Simulation summary

hydroxylated wurtzite ZnO(0001), with 5.6 bridging OH per nm², surface Zn atom (bonded to 4 O; 1.3 Å below the adsorbate-free surface's top heavy atom; one of 3 alike) beside intact adsorbed Si2H6, coverage 0.92 per nm²
functional: PBEsol ΔSCF on r2SCAN+rVV10 geometries
remark: its lab check passed, but had no case like this; the slab has an unscreened polarization field; the slab's own field lowers the top's lines by roughly 0.2 eV against the substrate's; its calibration, in a metal, may not carry over; at best metastable, as a reacted form is lower; a bond of the surface opens
binding energy Eb of the zinc 2p3/2 level with respect to the vacuum level of the surface without adsorbates (calibrated to one measured line): 1024.61 eV